DFT results

ordered Ta1.5Nb1.5Si2 (space group Amm2, No. 38), -1.6% biaxial strain in the (001) plane | PBE | lattice parameter a: 3.464 Å | unit cell dimension b: 9.377 Å | unit cell dimension c: 9.632 Å | crystallographic density Dx: 9.913 g/cm^3 | average nearest-neighbor distance: 2.533 Å | shortest Ta–neighbor distance in the first coordination shell: 2.567 Å